Calculated properties

| Compound | System | Theory | Remark | E_TS − E_IS, with the reactants adsorbed separately as the initial state [eV] |
|---|---|---|---|---|
| surface step CHCH(CH)O* + O* → CHCH(C)O* + OH* on the (211) face of iridium | - | rev-vdW-DF2 | this method missed its lab check | 1.65 |
| reaction Co(Me-amd)* + H* → Co* + HMe-amd* on Al/Co-terminated CoAl(110) | HMe-amd: N,N'-dimethylacetamidine, Me-amd: N,N'-dimethylacetamidinate | r²SCAN+rVV10//rev-vdW-DF2 | the same calculation in rev-vdW-DF2 missed its lab check; the energy of spin polarization is rev-vdW-DF2's; the program warned about an electronic state; may be too high, as its change with spin is borrowed; the slab's lower magnetic state isn't used | 1.76 |
| reaction MoF5* + BH2* → MoF4* + BH2F* on Mo(110) precovered with 23.2 B per nm² | periodic surface cell of 1.12 square nanometres | optB88-vdW//rev-vdW-DF2 | the same calculation in rev-vdW-DF2 missed its lab check on clean surfaces' barriers; a ligand has nearly left the adsorbed molecule; an adsorbed state may be short-lived; the barrier may be too low, as DFT didn't follow the whole path; only an estimate, as no saddle converged; further bonds break past the saddle | 0.78 |
| surface step CH3C(C)CHC(CH2)CH3* + O* → CH3C(C)CHC(CH)CH3* + OH* on the (0001) face of ruthenium | - | optB88-vdW//rev-vdW-DF2 | the same calculation in rev-vdW-DF2 missed its lab check | 1.54 |
| the reaction HI* + Cl* → HCl* + I* on W(110) | - | RPBE//rev-vdW-DF2 | - | 0.24 |
| Langmuir–Hinshelwood step cyclo[CCHCH(O)CHCHCH](a) + O(a) → cyclo[CCCH(O)CHCHCH](a) + OH(a) over Rh(211) | - | optB88-vdW//rev-vdW-DF2 | the same calculation in rev-vdW-DF2 missed its lab check | 1.18 |
| surface step CH3CH* + O* → CH2CH* + OH* on the (111) face of nickel | - | RPBE//rev-vdW-DF2 | - | 1.43 |